Calculated properties

crystal	space group	case	method	result
Cs$_2$Ge$_3$Te$_5$	C2/m, #12	(010) surface plane, 8.7 Å thick	AM05	vacuum work function 3.92 eV
HfPt6Cu	P4/mmm	-	r²SCAN	lattice constant a 3.947 Å; lattice parameter c 7.833 Å